DFT results

B3LYP-D4/C-PCM predicts that the intermediate in the aqueous cleavage of the Si-O bond of Si(CH3)(OH)2-OSiH3 (a cluster model of a low-k organosilicate) by F⁻ (no further explicit waters, etchant at 1 mol/L, associative path; at this point: adduct) has a Si-O distance (bond to the leaving group) of 1.759 Å, a Si-F distance (new bond) of 1.818 Å and an angle between the new bond and the bond to the leaving group of 175 degrees.